Calculated properties

Compound & Symmetry & System & Theory & Remark & Result \\
\hline
reaction Ni(EtCp)2(g) + 2 SiH3CH3(g) → NiSi2(s) + 2 cyclo[C(CHCH3)CHCHCHCH](g) + 3 H2(g) + 2 CH4(g) & - & - & optB88-vdW//rev-vdW-DF2 & this method missed its lab check, putting depositions too far uphill & electronic energy of reaction -0.23 eV; ΔG_rxn (200 °C, each gas at 1 bar) -2.77 eV; ΔG_rxn (300 °C, each gas at 1 bar) -3.24 eV; ΔG_rxn (400 °C, each gas at 1 bar) -3.71 eV \\
(101) face of α-cristobalite SiO2 carrying 4.9 F per nm² and then 1.2 added HF per nm² & - & recoil ejection of H2O from the surface, kick to the intact H2O along the outward normal, no covalent anchoring, O sitting 0.46 Å lower than the highest atom, cell area 1.63 nm², 0 K & r2SCAN molecular dynamics & not checked against measurements & estimated final outward KE of escaped H2O following a recoil of 0.4026 eV 0.15 eV; estimated final outward KE of escaped H2O following a recoil of 0.671 eV 0.40 eV \\
ordered Hf0.5Zr0.5O2 & Pc & Al–Ta defect pair (Al_Hf–Ta_Hf), polar orthorhombic phase, Hf and Zr in alternate (001) planes, charge +1, spin 1/2, about C1 symmetry, nucleus: O with 1 Al at 1.95 Å, 1 Zr at 2.37 Å and 1 Hf at 2.47 Å, with the most spin & PBEsol on HSE06 geometries & - & isotropic ¹⁷O hyperfine constant A_iso -26.7 MHz; axial component of the ¹⁷O hyperfine tensor, (A∥ − A_iso)/2 -90.1 MHz; ¹⁷O NQCC -8.88 MHz; site spin magnetisation (Voronoi-cell integration) 0.603 electrons \\
a shorted capacitor of wurtzite Al0.67Sc0.33N (0001) between Ti-ended TiN(111) electrodes & - & 8 cation planes thick, ordered alloy with zigzag chains of the rarer cation, rock-salt TiN strained to fit the film, abrupt single-domain model, with Sc in place of all the outermost cations at its top interface, polarized away from the top interface & r2SCAN+rVV10 & the same calculation in HSE06 missed its lab check; the electrode is strained by up to 5.6%; carriers spilled into the film in r2SCAN+rVV10, so barriers and fields reflect a pinned band edge, not the interface & Schottky barrier for electrons Φ_Bn (P away from the contact) -0.64 eV; n-type SBH (polarization into the interface) 1.87 eV; p-type SBH (polarization away from the interface) 4.19 eV; hole barrier height for polarization directed toward the interface 1.68 eV \\
surface step Ni(CH2CHCH2)2(ads) → Ni(CH2CHCH2)(ads) + CH2CHCH2(ads) on Ni/Si-terminated NiSi(111) with a preadsorbed Cl coverage of 5.2 nm⁻² & - & surface cell area 1.16 nm² & harmonic transition-state theory on optB88-vdW//rev-vdW-DF2 & the same calculation in rev-vdW-DF2 missed its lab check on clean surfaces' barriers; the layer rearranges into a higher form than its reference, and a lower one may exist; the search may have missed a lower arrangement of the layer; may be too fast, as any rise to the separated fragments isn't counted & log10(k_1/s⁻¹), forward step, T = 200 °C 12.1; log10(k_1/s⁻¹), forward step, T = 300 °C 12.3; log10(k_1/s⁻¹), forward step, T = 400 °C 12.4; log10 γ (reaction probability per gas-phase collision with the surface, no blocking by the layer, 300 °C) 0.0 \\
MoP & P-6m2 & WC-type phase, under pure shear stress on (0001) along [1-100] & r²SCAN & not checked against measurements & engineering shear strain γ at the ideal shear strength 17.5 % \\
outward diffusion of Si at the Al-terminated Al3Ti(110) surface & - & 1.4 Si atoms/nm², from its most stable site up to 2.15 Å deep to that on the surface & RPBE on rescaled rev-vdW-DF2 geometries & not checked against measurements; metastable, as a structure with a displaced host atom lies over 1 eV lower; the saddle leads to a state with a displaced host atom; not the effective barrier, as the route passes a lower minimum that would trap the atom & E_TS − E_IS without zero-point energy 0.15 eV \\
reaction Rh(EtCp)(CO)2* + O* → Rh(CO)2* + cyclo[C(CH2CH3)(O)CHCHCHCH]* on Rh(111) precovered with 7.6 O per nm² & - & surface cell area 1.57 nm² & harmonic transition-state theory on rev-vdW-DF2 & this method missed its lab check on clean surfaces' barriers; the layer rearranges into a higher form than its reference, and a lower one may exist; the layer has a lower arrangement that the search missed; the barrier may be too high, as the path starts above the reactants' lowest state; the search may have missed a lower arrangement of the layer; the path may rise further; the barrier may be too low, as DFT didn't follow the whole path; a lower path may have been missed; only an estimate, as no saddle converged; may be too fast, as any rise to the separated fragments isn't counted & log10 of the forward rate coefficient in s⁻¹ per surface site at 200 °C, for unit coverages of the reactants -18.6; log10 of the forward rate coefficient in s⁻¹ per surface site at 300 °C, for unit coverages of the reactants -13.3; log10 of the forward rate coefficient in s⁻¹ per surface site at 400 °C, for unit coverages of the reactants -9.5 \\
Pd & Fm-3m & Br interstitial migration & RPBE + harmonic transition-state theory on rescaled r2SCAN geometries and vibrations & not checked against measurements; run without spin, though r2SCAN would give the crystal moments; the small cell strains the interstitial, raising its energy; the small cell strains the saddle, raising its energy; the barrier differs much at the rougher settings that chose the path; most of the impurity would be trapped at vacancies, so a measured diffusivity would be lower & log10 of the diffusion coefficient in m²/s at 100 °C -11.2; log10 of the diffusion coefficient in m²/s at 400 °C -8.8; log10 of the diffusion coefficient in m²/s at 800 °C -7.7; activation energy for diffusion from the Arrhenius slope at 400 °C 0.40 eV; common logarithm of the diffusion frequency factor D₀ in m²/s at 400 °C -5.8 \\
wurtzite AlN & - & substitutional Mo on the Al site, charge +1, spin 1, about C3v symmetry, nucleus: Al with 4 N at 1.89 to 1.91 Å, 3.22 Å from the atom with the most spin, mean of 3 alike & PBEsol on HSE06 geometries & - & ²⁷Al nuclear quadrupole coupling constant (NQCC) 2.02 MHz; site spin magnetisation (Voronoi-cell integration) 0.013 electrons \\
bilayer of GaSe-type GaInSe2 (Se-Ga-In-Se from the bottom) on ZrSe2 in AbC AbbA stacking & - & site order bottom to top, uppercase = anion, coherently strained layers & rev-vdW-DF2 in Quantum ESPRESSO on VASP's geometries & not checked against measurements; a Janus layer's step is sensitive to this code's pseudopotentials & dipole potential step (upper vacuum relative to lower vacuum) -192.9 mV \\
amorphous Ga-Zn oxide (Ga:Zn = 2:1) & - & 10 O atoms (those within 4 Å of the defect) at an O vacancy (charge +2; the missing O was bonded to 3 Ga; nearest metals Ga at 2.3 Å, Ga at 2.4 Å, Ga at 2.7 Å, Zn at 2.9 Å and Ga at 3.1 Å) & r²SCAN & not checked against measurements; a learned potential made the glass; includes a lasting rearrangement of the glass; without the cell's charged background, about 0.2 eV higher per unit of positive charge & average initial-state O 1s core-level binding energy shift relative to the same atoms in the defect-free structure 0.21 eV \\
the reaction Ru(CH3CH(CH2)CH3)F4* → Ru(CH3C(CH2)CH3)F4* + H* on Al/Ru-terminated RuAl(110) & - & - & harmonic transition-state theory on RPBE//rev-vdW-DF2 & - & log10(k_1/s⁻¹), forward step, T = 200 °C 0.7; log10(k_1/s⁻¹), forward step, T = 300 °C 2.7; log10(k_1/s⁻¹), forward step, T = 400 °C 4.2; log₁₀(k_−1/s⁻¹), reverse step, per site with θ = 1 for each reacting adsorbate, T = 300 °C -1.5 \\
amorphous In-Ga-Zn-O (In:Ga:Zn = 1:4:1) & - & In atom (bonded to 6 O; 3.93 Å from the defect) at an O vacancy holding one H (charge -1; as H on metal; the missing O was bonded to 2 Ga; nearest metals Ga at 1.9 Å, Ga at 2.3 Å, Zn at 2.6 Å, Ga at 2.9 Å and Zn at 3.0 Å) & r²SCAN & not checked against measurements; a learned potential made the glass; metals trap two of the electrons, and in HSE06 such forms are almost never as stable as charge +1; without the cell's charged background, about 0.2 eV higher per unit of positive charge; with the core hole its sign may differ & initial-state ΔBE(In 1s) vs. the In mean in the defect-free film -0.41 eV; In 1s BE shift (initial state only, same atom, defective minus pristine) -0.09 eV \\
GaAs & F-43m & Cu_Ga substitutional defect in the Ga core of a 60° full dislocation, Burgers vector 1/2⟨110⟩, line along ⟨110⟩, glide plane (111), core structure: glide set, with a 5/7 ring and a single period, one defect per 16.0 Å of line & HSE06 on r2SCAN geometries & not checked against measurements & ground-state charge of the core-segregated defect with E_F at the middle of the band gap 0.00 e; ground-state charge of the defect in bulk material away from the dislocation, E_F at the middle of the band gap -2 e; core-site defect level (0/-2) above bulk E_v 0.72 eV; bulk defect level (0/-1) above E_v 0.12 eV; bulk defect level (-1/-2) above E_v 0.49 eV \\
amorphous Ga-Zn-O with Ga:Zn = 5:1 & - & O atom (neighbours Ga at 1.79 Å (which has 4 O), Ga at 1.91 Å (5 O), Ga at 2.01 Å (4 O); 2.52 Å from the defect) at interstitial H (charge -1; as H on metal; nearest metals Ga at 1.6 Å, Ga at 2.3 Å, Ga at 2.6 Å, Ga at 3.0 Å and Ga at 3.2 Å) & HSE06 ΔSCF on r2SCAN geometries & not checked against measurements; a learned potential made the glass; usually not the lowest form at this charge; without the cell's charged background, about 0.2 eV higher per unit of positive charge & oxygen 1s core-level binding energy minus its mean value in the film without defects -0.46 eV \\
Al2Au & Fm-3m & vacancy-assisted Sb migration, Al-substitutional, in a pair with V_Al, rich limits at Δμ_i = 0 or zero vacancy formation energy, whichever is reached first, without other compounds & PBEsol on r2SCAN geometries & the same calculation in r2SCAN missed its lab check; diffusion in real samples may be far faster & diffusion activation energy at the equilibrium vacancy concentration under Au-rich conditions 1.78 eV; diffusion activation energy at the equilibrium vacancy concentration under Al-rich conditions 2.46 eV \\
initially bare 4H-SiC(11-20), after adsorbing 3.7 I per nm² & - & reaction 1/2 I2(g) → I(surface), 1.07 nm² cell & HSE06//r2SCAN+rVV10 & r2SCAN+rVV10 missed its lab check on metals & mean ΔE_rxn from zero up to this coverage -1.27 eV; incremental reaction energy, averaged from 1.9 per nm² up to this coverage -1.24 eV \\
amorphous In-Ga-Zn oxide (In:Ga:Zn = 2:3:1) & - & In atom (bonded to 6 O; 3.99 Å from the defect) at an O vacancy (charge 0; the missing O was bonded to 1 In, 2 Ga and 1 Zn; nearest metals In at 1.6 Å, Ga at 1.7 Å, Ga at 2.3 Å, Zn at 2.8 Å and Ga at 3.4 Å) & r²SCAN & not checked against measurements; a learned potential made the glass; with the core hole its sign may differ & initial-state ΔBE(In 1s) vs. the In mean in the defect-free film -0.61 eV; In 1s BE shift (initial state only, same atom, defective minus pristine) -0.08 eV \\
NH2O⁻-induced splitting of GeH3-SiH3 (SiGe model cluster) at its Ge–Si bond under aqueous conditions & - & 3 extra explicit H2O, [etchant] = 1 M, direct route, no adduct & PBE0-D3(BJ)/SMD//B3LYP-D4 & this method missed its lab check; ωB97M-V's barriers for Ge and SiGe are far above those from measured etch rates & ΔG‡(25 °C, largest rise from reactants or any earlier minimum) 122.5 kJ mol⁻¹; log10 of the Eyring rate constant per bond (s⁻¹) at 25 °C and 1 M etchant -8.7 \\
surface reaction CH3CH(CH2)NCCH3_ads → CH3C(CH2)NCCH3_ads + H_ads on CoSi2(110), Co/Si termination & - & - & harmonic transition-state theory on optB88-vdW//rev-vdW-DF2 & the same calculation in rev-vdW-DF2 missed its lab check on barriers; the surface itself rearranges & log₁₀(k_−1/s⁻¹), reverse step, per site with θ = 1 for each reacting adsorbate, T = 300 °C 7.5 \\
cyclo[C(CH3)(SiI2)CHCHCHCH]* → cyclo[C(CH3)(SiI)CHCHCHCH]* + I* over Si-terminated HfSi(210) in the b < c < a axis setting & - & - & rev-vdW-DF2 & this method missed its lab check & E_TS − E_IS, with the adsorbed reactant as initial state 0.10 eV \\
PtAl2 & Fm-3m & Rh on Pt's site & r²SCAN & - & Rh Bader charge -3.97 e; μ(Rh) 0 μ_B; V_rel -1.8 Å3; closest Rh-Al contact 2.52 Å \\
gas-phase formation of Rh(HCOO)F5 and HF from RhF6 and HCOOH by protonolysis & - & - & transition-state theory with Eckart tunneling on ωB97M-V//ωB97X-D3(BJ) & this method missed its lab check on rates; another path may be far faster & log10 of the per-collision reaction probability at 100 °C in the high-pressure limit -13.4; log10 of the per-collision reaction probability at 200 °C in the high-pressure limit -11.3; log10 of the per-collision reaction probability at 300 °C in the high-pressure limit -9.9; log10 of the per-collision reaction probability at 400 °C in the high-pressure limit -9.0 \\